Within one-shot HSE06 on r2SCAN+rVV10 orbitals and geometries, a free-standing (111) film of 6 cation layers cut from polar orthorhombic (Pca21) Hf0.5Zr0.5O2 (polar axis c, Hf and Zr in alternate planes, 1×2 cell, with 2 × (OH⁻ added on the positive face and H⁺ added on the negative face), doped with 1 Si for Hf per 91 Å² cell, dopants in the outermost cation layer at the polarization's negative face) (remark: the same calculation in r2SCAN+rVV10 missed its lab check) is found to have an E_seg (vs. middle of the slab, negative = favorable) of -1.664 eV per Si.
a free-standing (111) slab of polar orthorhombic (Pca21) ZrO₂ with 6 cation layers (polar axis c, 1×2 cell, with 2 × (OH⁻ added on the positive face and H⁺ added on the negative face), doped with 1 Si for Zr per 92 Å² cell, dopants in the outermost cation layer at the polarization's positive face) was studied in r2SCAN on r2SCAN+rVV10 geometries (remark: the same calculation in r2SCAN+rVV10 missed its lab check; includes a lasting rearrangement of the host), where its E_seg (vs. middle of the slab, negative = favorable) equals -1.631 eV per Si.